DFT results

Compound, Space group, Case, Theory, Remark, Result
"Si(100)-(2×1):H,OH (one OH and one H per dimer, every OH on the same side of the row) after substituting Cl for 0.8 OH per nm²", -, "periodic surface cell, 1.18 nm² in area", r²SCAN+rVV10, -, "mean Bader charge before modification of surface Si bonded to 1 Cl of the added atoms 0.89 e; mean Bader charge of surface Si bonded to 1 added Cl, after modification 0.58 e; mean Si–Si back-bond length before modification, for back bonds that stay intact, surface Si bonded to 1 of the added Cl 2.380 Å; mean d(Si–Si) of intact back bonds, post-modification, surface Si with 1 added Cl 2.377 Å"
monoclinic (P21/c) Hf0.5Zr0.5O2 with Ba on 6.25% of the cation sites and compensating vacancies on 3.12% of the O sites, -, "clamped to the polar phase's (111) plane at -2% biaxial strain, in its own lowest orientation, one quasi-random Hf15Zr15Ba2O62 cell", PBEsol, not checked against measurements, "mean static dielectric constant at fixed strain 20.9; clamped out-of-plane static permittivity, long axis ≈55° and twofold axis ≈55° from the film normal, normal within its acute angle 20.9; direction-averaged optical permittivity 5.10; minimum principal value of the static relative permittivity tensor at fixed strain 16.4; intermediate principal static dielectric constant at constant strain 21.7; largest principal static relative permittivity ε^S 24.7"
adatom of titanium on the D022-ordered Al₃Ti(110) surface terminated by aluminum, -, "unreconstructed, termination with the lowest surface energy", PBEsol, not checked against measurements; its lowest form is Ti on Al's site plus Al adatom; uses lower magnetic states in which it wasn't relaxed, "effective formation energy (stoichiometric bulk reference, 300 °C) 1.45 eV"
product complex of the gas-phase ligand exchange Ir(C2H4)2Cp + Al(CH3)3 → Ir(C2H4)2(CH3) + Al(CH3)2Cp, -, total electron spin 0, r²SCAN-D4//ωB97X-D3(BJ), not checked against measurements, ΔH(298 K) relative to separated reactants 4.2 kJ mol⁻¹
unsupported 8-cation-layer (011) slab cleaved from ferroelectric o-HfO₂ (Pca21), -, "P along c, 1 F⁻ added to the P+ surface and 1 H⁺ to the P− surface per 37 Å²", r²SCAN+rVV10, not checked against measurements; sensitive to the arrangement of H; the k-mesh can miss a band edge, "depth of the bulk conduction band minimum below the vacuum level of the positive polar face 3.72 eV; EA (bulk band edge, negative polar face) 1.17 eV"
"interstitial O₂ molecule in InGaZnO₄ (amorphous, low density, 5.53 g/cm³)", -, "site: beside a void, form at q = 0: triplet O₂, metal bonds: none on the first O, Zn at 2.28 Å on the second O", r²SCAN, "a learned potential made the glass; not checked against measurements, and a related check on crystals missed; one site in one model", E_CBM - E(0/-2) 0.27 eV; E_CBM - E(0/-1) 0.46 eV; E_CBM - E(-1/-2) 0.07 eV
gaseous GeMe2I, -, name: iododimethylgermanium, ωB97M-V//ωB97X-D3(BJ), -, Ge 4p character of the added electron's orbital in the geometry-optimised anion 45 %; Ge 4s character of the added electron's orbital in the geometry-optimised anion 21 %; I 5p character of the added electron's orbital in the geometry-optimised anion 13 %; C 2p character of the added electron's orbital in the geometry-optimised anion 12 %; H 1s character of the added electron's orbital in the geometry-optimised anion 5 %; r_rms of the extra electron's orbital in the relaxed anion 2.1 Å
(100)-oriented AlCu surface, C2/m, "outer planes as cut: Al/Al/Cu/AlCu at depths of 0.0/0.3/0.5/1.5 Å, axes: 12.1 × 4.1 × 6.9 Å", optB88-vdW//rev-vdW-DF2, not checked against measurements, work function φ 4.4 eV
aqueous [Cr(NH₃)₃(OH)(H₂O)₂]²⁺ ion, -, "octahedral, S = 3/2", ωB97M-V/SMD//B3LYP-D4 with no outer waters, -, lowest Wiberg bond order from Cr to ammonia 0.36; highest Wiberg bond order from Cr to ammonia 0.41; Cr-OH bond order (Wiberg) 0.67; WBI_min(Cr–OH2) 0.25; highest WBI among the Cr–H2O bonds 0.28
"Br-adsorbed RuAl(110) (θ = 12.0 Br/nm², initially adsorbate-free surface)", -, "removal of one surface atom as RuBr(g), periodic surface cell, 1.00 nm² in area", RPBE//r²SCAN+rVV10, "not checked against measurements; a rebuilt layer, which a real surface needn't reach; an upper bound; r2SCAN+rVV10's magnetism here may be an artefact", "ΔE_rem (minimum over sites found, any ligands supplied by the surface) 5.08 eV"
Lu₈Te, P-62m, r2SCAN lattice parameters and atomic positions, LAK + Boltzmann transport with a constant mean free path, not checked against measurements, "transverse orbital magnetoresistance Δρ/ρ at Bλ = 100 T nm (averaged over three axes) 2.1 %; transverse orbital magnetoresistance Δρ/ρ at Bλ = 1000 T nm (averaged over three axes) 68 %; longitudinal orbital magnetoresistance Δρ/ρ at Bℓ = 100 T nm, averaged over three axes 0.94 %; longitudinal orbital magnetoresistance Δρ/ρ at Bℓ = 1000 T nm, averaged over three axes 24 %"
alpha-Al2O3, R-3c, "vacancy of Al, charge -3, atom: Al with 6 O at 1.85 to 1.97 Å, 2.4 Å from the defect", PBEsol ΔSCF on r²SCAN geometries, "such values missed their lab check, which had only other elements", "EB(Al 2p) − EB(Al 2p, perfect crystal) -1.60 eV"
Ga-doped wurtzite AlN with Ga on 66.7% of cation sites, -, "no applied stress, one SQS realization with cell contents Ga₃₂Al₁₆N₄₈", HSE06 on r²SCAN+rVV10 geometries, this method missed its lab check, theoretical bandgap energy (counting any defect levels) 4.0 eV
Si₂₈B₆P₄O₇₅ model of BPSG with three B and two P for every 14 Si, -, "reaction P-O + H2O → P-OH + H-O of one molecule with one P-O bond, one representative bond, r = 1.57 Å, attacked atom P (neighbors O ×4), leaving atom O (neighbors P ×1, Si ×1, bond angle 127°)", r²SCAN+rVV10, "barely checked against measurements; the glass is a bond-switching model; other bonds change too; probably about 0.2 eV too low, to judge by coupled cluster on molecules; the highest of 3 saddles; the H passes by way of another atom; includes the molecule's move from another atom, where it may react more easily; a higher saddle may lie on the way", transition-state energy above the molecule's lowest state beside the bond 1.64 eV
interstitial H atom near the interface of Al₀.₂₅Ga₀.₇₅N strained in-plane to GaN(0001), -, "0.1 Å into the Al0.25Ga0.75N from interface 2, the N face, (000-1), of GaN against Al0.25Ga0.75N, bonded to 1 Ga + 1 N at charge +1, bonded to 1 Al + 2 Ga at charge -1", HSE06, one site in one model; shallow levels aren't counted, stable charge state at the VBM of GaN 1 e; equilibrium charge state with EF at the conduction band edge of GaN -1 e
gas-phase ion-pair formation e⁻ + TaEtCl → TaEt⁺ (rearranged) + Cl⁻ + e⁻, -, -, B2GP-PLYP-D3(BJ)//ωB97X-D3(BJ), not checked against measurements; a ground state's spin is unsure, minimum energy thermochemically required for the reaction at 0 K 8.30 eV